Computed values

[DFT (r2SCAN)] Cu₃Ru in Pm3̄m, no. 221: formation enthalpy = 0.29 eV/atom
[DFT (LDA)] SnAlInLa in Pmmm, no. 47: formation enthalpy = -0.50 eV/atom
[DFT (LDA)] BeNa2SiSe4 in I-4: formation enthalpy = -0.81 eV/atom
[RPA@r2SCAN] Hf₂Si in P6₃/mmc, no. 194: formation enthalpy = -0.42 eV/atom; vs experimental value: Hf2Si (I4/mcm): formation enthalpy = -190 kJ/mol (298 K)
[PET-OMat-S (machine-learned potential)] Al₃ZnZr₂ in R3̄m, no. 166: formation enthalpy = -0.52 eV/atom
[PET-OMat-S (machine-learned potential)] Ga₅CoLa in P4/mmm, no. 123: formation enthalpy = -0.43 eV/atom
[rVV10] Ga₃AlTeSe₂S in Pm, no. 6: formation enthalpy = -0.57 eV/atom
[MACE-MPA-0 (machine-learned potential)] CuGaSn2O6 in R3: formation enthalpy = -1.52 eV/atom
[DFT (r2SCAN)] CuAl2O4 in Fd-3m (remark: doubtful: the cell's symmetry or starting geometry may have kept it from a lower structure): formation enthalpy = -2.50 eV/atom; vs experimental value: formation enthalpy = -1823 kJ/mol (298 K)
[DFT (r2SCAN)] CaCu2As2 in P-3m1: formation enthalpy = -0.52 eV/atom
[hybrid DFT (HSE06)] Ru₃Ta₅ in Cmmm, no. 65: formation enthalpy = -0.47 eV/atom
[DFT (r2SCAN)] Sc3PtGa2Al3 in P-62m: formation enthalpy = -0.94 eV/atom
[DFT (r2SCAN)] Ga₂Cu₂STe₃ in C2, no. 5: formation enthalpy = -0.41 eV/atom
[hybrid DFT (HSE06)] Ta2HfMoP4 in P3m1: formation enthalpy = -1.04 eV/atom
[r2SCAN-L] ZnBeS₂ in Pmn2₁, no. 31: formation enthalpy = -1.05 eV/atom
[vdW-DF2] MgCdAl4O8 in F-43m: formation enthalpy = -3.03 eV/atom
[hybrid DFT (HSE06)] LiCuHgPbTe4 in I-4: formation enthalpy = -0.37 eV/atom
[DFT (r2SCAN)] ordered In₀.₂₅Ga₀.₇₅N in Amm2, no. 38: formation enthalpy = -0.45 eV/atom
[DFT (r2SCAN)] SrCa2Sb2 in P-3m1: formation enthalpy = -1.25 eV/atom
[hybrid DFT (HSE06)] Pt₃W in P6₃/mmc, no. 194: formation enthalpy = -0.27 eV/atom
[DFT (PBEsol)] Ba2AgAuSb2 in Pc: formation enthalpy = -0.82 eV/atom
[DFT (PBEsol)] TlScK₂I₆ in R3, no. 146: formation enthalpy = -1.38 eV/atom
[PET-OMat-S (machine-learned potential)] NbLiNa₂S₄ in P4̄2m, no. 111: formation enthalpy = -1.12 eV/atom
[PET-OMat-S (machine-learned potential)] PtTi₆As₂ in P6̄2m, no. 189: formation enthalpy = -0.74 eV/atom
[PET-MAD-S 1.6 (machine-learned potential)] Hg₄S₂SeTe in I4̄2m, no. 121: formation enthalpy = -0.21 eV/atom
[DFT (r2SCAN)] TaTl₂AgO₄ in Cm, no. 8: formation enthalpy = -1.63 eV/atom
[TM] MgCu2O3 in Pmmn: formation enthalpy = -1.31 eV/atom
[hybrid DFT (HSE06)] InPd₂Au in I4/mmm, no. 139 (remark: doubtful: it includes the strain energy of another functional's geometry): formation enthalpy = -0.58 eV/atom
[DFT (PBEsol)] CaNaAsO₄ in I4̄, no. 82: formation enthalpy = -2.02 eV/atom
[rev-vdW-DF2] AlYLaAg in F4̄3m, no. 216: formation enthalpy = -0.34 eV/atom
[AM05] PdV₃Ti₂ in R3̄m, no. 166: formation enthalpy = -0.17 eV/atom
[BEEF-vdW] CdAu₂I₄ in I4̄2m, no. 121: formation enthalpy = -0.40 eV/atom